DFT results

Formula; Space group; Case; Theory; Density of states within about 0.2 eV of the Fermi level [states/eV per atom]
tetragonal YTi2B2; I4/mmm, no. 139; in the unit cell of LaTi2B2; DFT-HSE06; 0.413